HSE06-D3(BJ) on r2SCAN+rVV10 geometries predicts that a bilayer of α-In2Se3-type Al2Te3 (fourfold side up) on α-In2Se3-type Al2Te3 (fourfold side down) in AbBcA AbCcA stacking (sites lettered from the bottom, anions in capitals) (remark: not checked against measurements; sensitive to the layer spacing, which this method didn't relax) has an energy relative to AbBcA BcAaB stacking of 165.03 meV per unit cell.